Calculated properties

formula & case & functional & length of the Ge–N bond to the leaving group [Å] & modulus of the imaginary frequency ω$_{i}$ [cm-1] \\
\hline
the second transition state in the aqueous cleavage of the Ge-N bond of GeF3-NH2 (a cluster model of the oxidised surface of a nitride of Ge) by H2O2 (keeping its O-O bond) & 3 further explicit waters, etchant at 1 mol/L, associative path; at this point: H transfer & B3LYP-D4/C-PCM & 1.823 & 409 \\